Simulation summary

When Co₂Si₂Ta (space group #139) is calculated with HSE06, the volume is 12.3 Å3/atom.
We ran PET-MAD-S 1.6 (machine-learned potential) on In4N3Sb (space group Pmm2) and found that its formation enthalpy is 0.06 eV per atom.
When ordered CdS₀.₆₂₅Te₀.₃₇₅ (space group #156) is calculated with PBEsol, the VRH shear modulus G is 14.95 GPa, the Young's modulus (Voigt–Reuss–Hill average) is 40.85 GPa, the elastic stiffness constant C11 is 71.77 GPa, the elastic stiffness constant C12 is 42.27 GPa, the elastic stiffness constant C13 is 37.27 GPa and the elastic stiffness constant C33 is 81.06 GPa.
We ran PBEsol on Cs₄CuKO₂Se (space group #123) and found that its elastic stiffness constant C33 is 51.16 GPa, its elastic stiffness constant C44 is 4.86 GPa, its Poisson's ratio (Hill) is 0.338, its longitudinal wave speed cL in a polycrystal is 2.832 km s⁻¹, its transverse acoustic velocity vT in polycrystalline form is 1.402 km s⁻¹ and its Debye temperature from elastic constants is 145.4 K.
We ran HSE06 on CrMoVW (space group #99) and found that its volume is 13.9 Å3/atom.
When half-Heusler AsHfRh (space group #216) is calculated with r2SCAN, the volume is 18.3 Å3/atom.
When BaPdZn₂ (space group #166) is calculated with PET-OMAD-S (machine-learned potential), the elastic stiffness constant C44 is 12.13 GPa, the Poisson's ratio (Hill) is 0.344, the longitudinal wave speed cL in a polycrystal is 3.318 km s⁻¹, the transverse acoustic velocity vT in polycrystalline form is 1.619 km s⁻¹ and the Debye temperature from elastic constants is 189.4 K.
We ran r2SCAN on MgNi₂Zr (space group #38) and found that its volume is 15.8 Å3/atom.
We ran HLE16 on ordered Ba₀.₅Sr₀.₅TaNO₂ (space group #107) and found that its average electron effective mass is 0.60 mₑ.
When Au₂Br₄Cl₂Hf (space group #12) is calculated with r2SCAN, the theoretical E_gap is 1.68 eV.
When Cd₄HgMgSe₅Te (space group #8) is calculated with PET-OMat-S (machine-learned potential), the volume is 30.6 Å3/atom.
We ran PET-MAD-S 1.6 (machine-learned potential) on Bi₃SSb₂ (space group #164) and found that its formation enthalpy is -0.03 eV per atom.
We ran LDA on Cu₄Sn (space group #87) (under biaxial strain of +0.8% in the (001) plane) and found that its electronic DOS in a window of about ±0.2 eV centered on the Fermi energy is 0.262 states/eV per atom.
When CrVW (space group #107) is calculated with optB86b-vdW, the electronic DOS in a window of about ±0.2 eV centered on the Fermi energy is 0.472 states/eV per atom and the average Fermi velocity is 6.137 10⁵ m/s.
We ran PBEsol on Rb₂S₂Te (space group #36) ((001) in-plane biaxial strain of +3%, no out-of-plane cell relaxation) (remark: doubtful) and found that its average high-frequency dielectric constant is 6.055 and its long-wavelength index of refraction (isotropic average) is 2.461.
We ran HSE06 on Cl₆LiRbTe (space group #149) and found that its average electron effective mass is 1.65 mₑ.